Computed values

| Formula | Symmetry | Case | experimental value | Method | Remark | Result |
|---|---|---|---|---|---|---|
| MgCd2SeSTe | Cm | biaxially strained by +2% in the (001) plane | - | PET-OMat-S+D3(BJ) (machine-learned potential) | - | V/N 29 A^3/atom |
| ScCoAl5 | P4/mmm | - | - | HSE | - | average DOS within approximately ±0.2 eV of the Fermi level 0.246 states/eV per atom |
| 2H-AlN | - | biaxially strained by -0.75% in the (11-20) plane | unstrained AlN (wurtzite, P63mc): band gap = 6.23 eV | PBE0 | - | theoretical energy gap 6.4 eV |
| CsClF6 | R-3 | - | - | r²SCAN | - | E_form -1.3 eV/atom |
| strontium ruthenium cobalt arsenide (SrRuCoAs2) | I-4m2 | - | - | HSE | - | E_form -0.6 eV/atom |
| Ba2OsBiO6 | R-3 | -1.5% uniaxial strain along [1-100] | - | GGA-PBEsol | not the ground state | maximum site-projected spin moment 1.502 μB |
| Be2PN3 | Cmc21 | +1.5% uniaxial strain along [001] | - | rMS-RPBEl | - | theoretical energy gap 5.2 eV |
| RbTl3In4Se4 | Cm | - | - | GGA-PBEsol | - | average distance between Rb and its 14 nearest neighbours 3.780 angstrom; average distance between Tl and its 14 nearest neighbours 3.752 angstrom |
| francium potassium bromide (FrK4Br5) | Immm | - | - | r²SCAN | without LO-TO splitting | top zone-centre optical mode 140 cm-1 |
| ordered Ga0.625In0.375P | P3m1 | - | - | MACE-MPA-0 (machine-learned potential) | - | V/N 23 A^3/atom |
| beta-Ta2N | - | - | - | LAK | - | V/N 14 A^3/atom |
| Ca2CuNi2 | Immm | - | - | PET-OMat-S (machine-learned potential) | - | E_form -0.2 eV/atom |
| intermetallic ZrPdSn | F-43m | biaxially strained by -1% in the (111) plane | - | HSE | - | theoretical energy gap 0.6 eV |
| ordered In0.8Al0.2P0.8Sb0.2 | Imm2 | -0.75% uniaxial strain parallel to [010] | - | GFN1-xTB (tight binding) | - | V/N 26 A^3/atom |
| intermetallic TaZrMo4 | F-43m | lattice parameters set to HfZrMo4 values | - | MS2 | - | average DOS within approximately ±0.2 eV of the Fermi level 0.619 states/eV per atom |
| Ge7STe6 | R-3m | - | - | WC | - | theoretical direct band gap 0.201 eV |